We ran HSE06 on a C self-interstitial complexed with an As atom occupying a Si lattice site in 4H-SiC (in its lowest form at each charge) (remark: the spin is unsure; the pair may not be bound; not checked against measurements) and found that its relaxation volume in charge state +1 with the Fermi level at the valence band maximum is 15.0 Å3, its relaxation volume ΔV_rel of the +1 charge state, Fermi energy at the conduction band edge is 15.4 Å3, its slope of defect formation energy vs. (001) biaxial tensile strain, charge state +1, Fermi level at VBM is -449 meV/%, its lowest slope of formation energy vs. tensile strain among defect orientations, uniaxial stress along [100], charge +1, Fermi level at the valence band maximum is -229 meV/% and its max. dE_f/dε over orientations (uniaxial stress ∥ [100], tensile ε > 0, q = +1, EF = E_VBM) is -75 meV/%. When a vacuum-separated ZrO2 (001) slab containing 6 cation layers and constructed from the monoclinic structure (space group P21/c) (2×1 cell, bare, doped with 2 Ga for Zr and 1 O vacancy per 54 Å² cell, dopants in the second cation layer) is calculated with r²SCAN+rVV10 (remark: this method missed its lab check; the doped film is only metastable; the doped film is only metastable with the dopants in the middle), the E(Ga at site) − E(Ga at mid-film), negative if favorable is -0.263 eV per Ga.